Calculated properties

1. rhombohedral Mn₃Sn₂ (space group R3̄m): DFT-r2SCAN density of states at the Fermi level with spin-orbit coupling 0.67 per eV per atom
2. hexagonal Ir₂Zn₃Sn₂ (space group P6₃/mmc): DFT-r2SCAN density of states at the Fermi level with spin-orbit coupling 0.41 per eV per atom
3. orthorhombic La₂YPt (space group Pnma): DFT-r2SCAN density of states at the Fermi level with spin-orbit coupling 1.04 per eV per atom, cohesive energy including spin-orbit coupling 4.92 eV per atom
4. orthorhombic HfFeAl (space group Imma): DFT-r2SCAN density of states at the Fermi level with spin-orbit coupling 0.54 per eV per atom, cohesive energy including spin-orbit coupling 5.13 eV per atom